Computed values

r2SCAN meta-GGA predicts that oxygen vacancy near the a-ZrO2/a-Al2O3 interface (0.9 Å into the amorphous Al2O3 from interface 1, at a site bonded to 2 Al + 1 Zr) (remark: one site in one model; a metastable level in HSE06; includes a wider rearrangement of the stack; not converged with the cell's size; a lower structure may be missing; the same calculation in HSE06 missed its lab check) has a Fermi level above the amorphous ZrO2 VBM at which charge states +2 and +1 have equal formation energy of 3.56 eV.
HSE06 hybrid DFT gives an O vacancy near the interface of amorphous ZrO2 on amorphous SiO2 (5.6 Å into the amorphous ZrO2 from interface 1, at a site bonded to 3 Zr) (remark: one site in one model; a lower structure may be missing; this method missed its lab check) a Fermi level above the amorphous ZrO2 VBM at which charge states +2 and +1 have equal formation energy of 4.03 eV, an EC − Et (+2/+1, a-ZrO2) of 1.03 eV, a Fermi level above the amorphous SiO2 VBM at which charge states +2 and +1 have equal formation energy of 4.71 eV and an EC − Et (+2/+1, a-SiO2) of 2.76 eV.